{"compound": "AgNi2TeO6", "space_group": "P1", "method": "r2SCAN+U", "elastic constant C24 [GPa]": 17.3, "elastic constant C25 [GPa]": 1.4, "elastic constant C26 [GPa]": -3.4, "elastic constant C34 [GPa]": 17.7, "elastic constant C35 [GPa]": -9.2, "elastic constant C36 [GPa]": 2.5}